First-principles data

Task: estimate the r2SCAN+D3(BJ)-ATM result for ordered Cd0.5Hg0.5S in R3m, No. 160 (at 4.5 GPa).
Answer: calculated lowest direct bandgap 0.559 eV

Task: estimate the r2SCAN result for Cd2Hg3Zn3Te8 in P3m1, No. 156.
Answer: calculated lowest direct bandgap 0.365 eV

Q: What does HSE03+SOC give for La2GeMoO8 in I-4, No. 82?
A: The calculated lowest direct bandgap is 3.943 eV.

Q: What does AK13 give for KLi2AsS4 in I-42m, No. 121?
A: The calculated lowest direct bandgap is 2.882 eV.